hexagonal boron nitride, hydrogen–magnesium defect pair (H_i–Mg_B), at the measured lattice, charge +1, spin 1/2, about C1 symmetry, nucleus: B with 3 N at 1.44 to 1.45 Å, 1.44 Å from the atom with the most spin
functional: PBEsol on HSE06 geometries
isotropic component of the boron-11 hyperfine interaction: -7.13 MHz
¹¹B anisotropic hyperfine constant b (A∥ = a + 2b): 3.86 MHz
C_Q(¹¹B): 3.39 MHz
local spin population from Voronoi analysis: 0.010 electrons